Calculated properties

1. MgCuP (space group P63mc): r²SCAN computed minimum vertical band gap 0.914 eV
2. AgCd2AlO4 (space group I-42m): r²SCAN computed minimum vertical band gap 0.660 eV
3. RbAgS3 (space group C2/c): HISS computed minimum vertical band gap 3.077 eV
4. BaAuSbSe3 (space group P21/m), (010) slab, slab thickness = 4.1 Å: HISS+SOC computed minimum vertical band gap 1.127 eV
5. InAlS2 (space group C2): HSE computed minimum vertical band gap 2.240 eV, directionally averaged hole effective mass (harmonic mean) 1.023 m0
6. InAl4As4Sb (space group R3m), (11-20) slab, slab thickness = 4.1 Å: HSE computed minimum vertical band gap 2.573 eV
7. Sn2Ge3Te5 (space group Cm), (010) slab, slab thickness = 8.5 Å: GGA-PBEsol computed minimum vertical band gap 0.491 eV
8. Na2CdSTe (space group P3m1), (11-20) slab, slab thickness = 9.1 Å: r2SCAN+SOC computed minimum vertical band gap 2.142 eV
9. MgCdHgTe3 (space group Cm): r²SCAN computed minimum vertical band gap 1.127 eV
10. CdZn2O3 (space group Cc), (010) slab, slab thickness = 10.1 Å: BEEF-vdW computed minimum vertical band gap 0.812 eV
11. Cu2HfS2Se (space group C2/m), (001) slab, slab thickness = 13.3 Å: HSE computed minimum vertical band gap 1.556 eV
12. InAlPAs (space group Cm): GGA-PBEsol computed minimum vertical band gap 1.030 eV
13. Mg2Cd3Se2Te3 (space group Imm2), (010) surface, 4.5 Å film: r²SCAN computed minimum vertical band gap 2.359 eV
14. Pb2CdSeTe2 (space group P3m1), (11-20) slab, slab thickness = 8.7 Å: HSE computed minimum vertical band gap 1.837 eV
15. AgInSe2 (space group R3m), (11-20) surface, 6.5 Å film: GGA-PBEsol computed minimum vertical band gap 0.668 eV [observed: bulk AgInSe2 (chalcopyrite, I-42d): band gap = 1.24 eV (direct)]
16. B4P2AsSb (space group R3m): HISS computed minimum vertical band gap 2.710 eV, directionally averaged hole effective mass (harmonic mean) 0.284 m0